Simulation summary

## triclinic CdAlCl4 in P-1, no. 2, 2D form, 2 layers
rev-vdW-DF2 results
electron affinity (EA): 3.80 eV

## monoclinic Sb6SeTe8 in C2/m, no. 12, 2D form, 1 layer
HSE06+D3 results
theoretical VBM–CBM gap: 0.99 eV

## orthorhombic La5Ru2Au in Fmmm, no. 69, neutral gold vacancy defect (Vac_Au), 32-atom cell
HSE results
DOS within ~0.4 eV of E_F: 0.742 states/eV per atom

## RbAuBr4 in P21/c, (001) surface, 17.5 Å film
r²SCAN results
electron affinity (EA): 5.38 eV

## (101) tetragonal UNiSb2 surface in P4/nmm, no. 129, 7.7 Å film
r²SCAN results
net spin moment: 0.64 μ_B/atom

## tetragonal TiNbCo5Al in P4/mmm, no. 123, neutral titanium vacancy defect (Vac_Ti), 32-atom cell
r²SCAN results
DOS within ~0.4 eV of E_F: 0.517 states/eV per atom
spin polarization P close to the Fermi level: -42.83 %
total magnetization of the cell: 7.269 μ_B
maximum local spin moment: 1.397 μ_B

## hexagonal K6InTe4Cl in P63mc, no. 186
HSE results
remark: doubtful: it includes the strain energy of another functional's geometry
formation energy from the elements: -1.25 eV atom⁻¹

## tetragonal ZrTi3Pt4Pd8 in I4/mmm, no. 139
r²SCAN results
formation energy from the elements: -0.81 eV atom⁻¹